formula & symmetry & case & functional & remark & result \\
\hline
stannite CuZn$_2$GaS$_4$ & - & iron atom occupying a zinc lattice site (Fe$_\text{Zn}$) & r²SCAN with HSE06 band edges & further charges may be stable & ZPL of the conduction-band-to-defect transition (initial charge state +1) 1.90 eV; Franck–Condon shift for electron capture at charge +1 0.16 eV; luminescence band maximum for radiative capture of an electron by the defect with charge +1 1.74 eV; luminescence band width at 300 K for capture of an electron by the defect with charge +1 0.21 eV \\
Gd$_{1.75}$Lu$_{0.25}$O$_3$ & Ia$\bar{3}$, no. 206 & randomly substituted solid solution & r²SCAN & - & mean nearest-neighbour Lu–O distance 2.25 angstrom; mean nearest-neighbour Gd–O distance 2.32 angstrom \\